Computed values

crystal  space group  system  theory  remark  result
wurtzite Al₀.₇₅Sc₀.₂₅N with charge-compensating vacancies on 2.08% of cation sites and 2.08% of N sites  -  stress-free, one quasi-random Al35Sc12N47 cell  r²SCAN  the same calculation in r2SCAN+rVV10 missed its lab check  squared thickness-mode coupling factor k_t² 19.0 %
nickel monoaluminide  Pm3̄m, #221  Mn_Al  RPBE  not checked against measurements  ΔE_f relative to the most stable Mn site (Ni-rich limit set by E_f = 0 for a native defect) 0.00 eV; ΔE_f relative to the most stable Mn site (Al-rich limit set by E_f = 0 for a native defect) 0.59 eV; E_f − E_f,min for Mn sites at mid-range chemical potentials 0.00 eV